Computed values

formula & space group & system & theory & remark & result \\
\hline
CaIrO3-type zinc metagermanate & - & - & PBEsol+D3(BJ) & doubtful: it includes the strain energy of another functional's geometry & E$_{form}$ -1.6 eV atom⁻¹ \\
Ga4Al3InAs6Sb2 & Cm & +2.4% uniaxial strain along [100], other dimensions held & r²SCAN & - & reciprocal of the direction-averaged inverse hole effective mass 0.150 m_e; strain energy per atom 5.300 meV/atom; axial stress under uniaxial loading (tensile positive) 2.849 GPa \\
C$_{6}$H$_{3}$F$_{5}$O$_{3}$Se & P-1 & - & rVV10 & - & cell volume per atom 11 Å³ per atom \\
Cu$_{2}$CeLa$_{3}$O$_{8}$ & Amm2, orthorhombic & pressure: 4 GPa & GGA-PBEsol & - & net spin moment 0.0 Bohr magnetons per atom \\